Computed values

When a two-dimensional structure of BiSbSeTe2 (in-plane εxx = εyy = +2%) is calculated with WC, the valence band maximum below the vacuum level is 4.56 eV. We ran HSE06@PBE on a two-dimensional structure of Re2S3Se3W (in-plane εxx = εyy = -1%) (remark: doubtful) and found that its valence band maximum below the vacuum level is 4.76 eV. When a two-dimensional structure of Sb2SeTe2 (in-plane εxx = εyy = -1%) is calculated with HSE06@PBE (remark: doubtful: the step to a band edge, which was taken from another method's bands, may not hold here), the valence band maximum below the vacuum level is 5.57 eV. When a two-dimensional structure of InSSbTe2 is calculated with DFT-LDA (remark: doubtful), the valence band maximum below the vacuum level is 5.59 eV. We ran AM05 on a two-dimensional structure of SeTeV (in-plane εxx = εyy = +0.5%) and found that its valence band maximum below the vacuum level is 5.22 eV. When a two-dimensional structure of ClInO (in-plane εxx = εyy = +2.4%) is calculated with GGA-PBE, the valence band maximum below the vacuum level is 7.84 eV. We ran GGA-PBEsol on a sheet of Ti2SSe3 (remark: doubtful) and found that its valence band maximum below the vacuum level is 6.05 eV. When a two-dimensional structure of ordered Ge0.5Sn0.5SSe is calculated with r²SCAN, the valence band maximum below the vacuum level is 6.15 eV. When a sheet of MoSSe (+6% biaxial strain in its plane) is calculated with LAK (remark: doubtful), the valence band maximum below the vacuum level is 5.38 eV. We ran PBEsol+D3 on a two-dimensional structure of ordered In0.5Ga0.5Se (remark: doubtful) and found that its valence band maximum below the vacuum level is 5.80 eV. We ran PBEsol+U on a two-dimensional structure of BrCrS and found that its valence band maximum below the vacuum level is 6.42 eV. We ran WC on a sheet of GeS2 (+1.5% uniaxial strain in its plane, at right angles to a shortest lattice vector) and found that its valence band maximum below the vacuum level is 5.57 eV. When a sheet of In2TeSe (-3% biaxial strain in its plane) is calculated with GGA-PBEsol (remark: doubtful), the valence band maximum below the vacuum level is 5.19 eV. We ran GGA-PBE on a two-dimensional structure of CrI3 and found that its valence band maximum below the vacuum level is 5.79 eV. We ran GGA-PBEsol on a two-dimensional structure of NbReS2Te2 (in-plane εxx = εyy = +3.6%) (remark: doubtful) and found that its valence band maximum below the vacuum level is 4.32 eV. We ran r²SCAN on a two-dimensional structure of ordered Mg0.5Cd0.5Cl2 and found that its valence band maximum below the vacuum level is 8.25 eV.